Computed values

## Au$_{4}$Ca$_{3}$La [Im$\bar{3}$m]
r2SCAN meta-GGA results
plasma energy: 5.35 eV
rms band velocity at the Fermi level: 6.28 ×10⁵ m/s
ρ$_{0}$ × λ: 11.4 ×10⁻¹⁶ Ω m²